Relaxed structures from a DFT study of CH3C(CH)OH adsorbed on Al-terminated NiAl(100)

They can include metastable forms and reference structures, such as a clean host or a free molecule. Learned potentials proposed many of the starting structures, and made any amorphous part.

A slab (Al48C3H5Ni36O), relaxed in rev-vdW-DF2 with the first 48 atoms held:
93
Lattice="10.3862 0 0 -3.9947 9.5872 0 0 0 27.5" pbc="T T F"
Al 1.997 0.4 6
Al 5.992 1.198 6
Al -0.399 1.997 6
Al 3.595 2.796 6
Al 7.59 3.595 6
Al 1.198 4.394 6
Al 5.193 5.193 6
Al -1.198 5.992 6
Al 2.796 6.791 6
Al 6.791 7.59 6
Al 0.399 8.389 6
Al 4.394 9.188 6
Ni 0 0 7.44
Ni 3.995 0.799 7.44
Ni 7.989 1.598 7.44
Ni 1.598 2.397 7.44
Ni 5.593 3.196 7.44
Ni -0.799 3.995 7.44
Ni 3.196 4.794 7.44
Ni 7.19 5.593 7.44
Ni 0.799 6.392 7.44
Ni 4.794 7.19 7.44
Ni -1.598 7.989 7.44
Ni 2.397 8.788 7.44
Al 1.997 0.4 8.881
Al 5.992 1.198 8.881
Al -0.399 1.997 8.881
Al 3.595 2.796 8.881
Al 7.59 3.595 8.881
Al 1.198 4.394 8.881
Al 5.193 5.193 8.881
Al -1.198 5.992 8.881
Al 2.796 6.791 8.881
Al 6.791 7.59 8.881
Al 0.399 8.389 8.881
Al 4.394 9.188 8.881
Ni 0 0 10.321
Ni 3.995 0.799 10.321
Ni 7.989 1.598 10.321
Ni 1.598 2.397 10.321
Ni 5.593 3.196 10.321
Ni -0.799 3.995 10.321
Ni 3.196 4.794 10.321
Ni 7.19 5.593 10.321
Ni 0.799 6.392 10.321
Ni 4.794 7.19 10.321
Ni -1.598 7.989 10.321
Ni 2.397 8.788 10.321
Al 1.228 4.391 11.746
Al 2.768 6.776 11.74
Al 4.384 9.225 11.733
Al 2.004 0.372 11.803
Al 5.968 1.208 11.791
Al -0.382 1.977 11.753
Al 3.622 2.778 11.802
Al 7.578 3.614 11.768
Al 5.206 5.168 11.766
Al -1.183 6.024 11.783
Al 6.806 7.608 11.776
Al 0.349 8.381 11.799
Ni 4.763 7.228 13.038
Ni 7.992 1.645 13.144
Ni -0.738 4.007 13.115
Ni 1.595 2.369 13.193
Ni 3.227 4.812 13.217
Ni 7.195 5.607 13.219
Ni 2.361 8.746 13.188
Ni 0.863 6.34 13.328
Ni 4.012 0.796 13.382
Ni 5.649 3.191 13.443
Ni -1.718 7.95 13.413
Ni 6.333 9.574 13.371
Al 1.963 0.42 14.646
Al -0.416 2.056 14.605
Al 3.564 2.831 14.649
Al 7.705 3.632 14.646
Al 1.228 4.336 14.602
Al 5.19 5.249 14.612
Al -1.18 5.925 14.623
Al 2.909 6.803 14.646
Al 0.384 8.328 14.602
Al 4.295 9.242 14.57
Al 6.058 1.141 14.662
Al 6.609 7.533 14.706
O 7.213 0.377 16.012
C 5.522 6.69 16.241
C 4.132 6.52 16.298
H 7.683 1.047 16.555
H 6.067 6.397 17.159
H 2.723 5.282 17.398
C 3.486 6.059 17.579
H 2.952 6.915 18.03
H 4.214 5.682 18.317

A slab (Al48C3H5Ni36O), relaxed in rev-vdW-DF2 with the first 48 atoms held:
93
Lattice="10.3862 0 0 -3.9947 9.5872 0 0 0 27.5" pbc="T T F"
Al 1.997 0.4 6
Al 5.992 1.198 6
Al -0.399 1.997 6
Al 3.595 2.796 6
Al 7.59 3.595 6
Al 1.198 4.394 6
Al 5.193 5.193 6
Al -1.198 5.992 6
Al 2.796 6.791 6
Al 6.791 7.59 6
Al 0.399 8.389 6
Al 4.394 9.188 6
Ni 0 0 7.44
Ni 3.995 0.799 7.44
Ni 7.989 1.598 7.44
Ni 1.598 2.397 7.44
Ni 5.593 3.196 7.44
Ni -0.799 3.995 7.44
Ni 3.196 4.794 7.44
Ni 7.19 5.593 7.44
Ni 0.799 6.392 7.44
Ni 4.794 7.19 7.44
Ni -1.598 7.989 7.44
Ni 2.397 8.788 7.44
Al 1.997 0.4 8.881
Al 5.992 1.198 8.881
Al -0.399 1.997 8.881
Al 3.595 2.796 8.881
Al 7.59 3.595 8.881
Al 1.198 4.394 8.881
Al 5.193 5.193 8.881
Al -1.198 5.992 8.881
Al 2.796 6.791 8.881
Al 6.791 7.59 8.881
Al 0.399 8.389 8.881
Al 4.394 9.188 8.881
Ni 0 0 10.321
Ni 3.995 0.799 10.321
Ni 7.989 1.598 10.321
Ni 1.598 2.397 10.321
Ni 5.593 3.196 10.321
Ni -0.799 3.995 10.321
Ni 3.196 4.794 10.321
Ni 7.19 5.593 10.321
Ni 0.799 6.392 10.321
Ni 4.794 7.19 10.321
Ni -1.598 7.989 10.321
Ni 2.397 8.788 10.321
Al 6.802 7.582 11.738
Al 4.381 9.196 11.738
Al 2.002 0.413 11.768
Al 5.984 1.205 11.784
Al -0.394 2.011 11.769
Al 3.603 2.794 11.769
Al 7.598 3.596 11.787
Al 1.191 4.402 11.791
Al 5.183 5.181 11.768
Al -1.187 5.984 11.783
Al 2.785 6.779 11.77
Al 0.401 8.382 11.787
Ni 8.002 1.586 13.221
Ni 7.171 5.601 13.213
Ni 4.81 7.222 13.163
Ni -1.611 8.002 13.21
Ni 2.408 8.78 13.211
Ni 6.363 9.557 13.161
Ni 3.99 0.802 13.3
Ni 1.611 2.431 13.275
Ni 5.599 3.194 13.315
Ni -0.766 3.995 13.333
Ni 3.169 4.772 13.287
Ni 0.808 6.37 13.344
Al 1.938 0.381 14.59
Al 6.033 1.164 14.641
Al -0.389 1.938 14.596
Al 3.601 2.796 14.607
Al 7.601 3.596 14.638
Al 5.187 5.251 14.589
Al -1.251 6.026 14.611
Al 2.853 6.813 14.6
Al 6.778 7.6 14.604
Al 0.399 8.393 14.645
Al 4.402 9.179 14.611
Al 1.2 4.395 14.758
O 3.443 2.864 16.548
C 1.445 4.163 16.721
H 3.916 2.152 17.029
C 2.4 3.477 17.349
H 0.727 4.624 17.412
C 2.638 3.219 18.797
H 2.635 2.135 19.017
H 3.61 3.626 19.124
H 1.846 3.686 19.392
